Ca4IrO6 (R-3c), Hf substituting for Ca (6-fold site), 1 in 16 by r2SCAN0 -> calculated widest gap near the Fermi level 2.849 eV, net spin moment of the cell 2 μB, largest spin moment on one atom 0.699 μB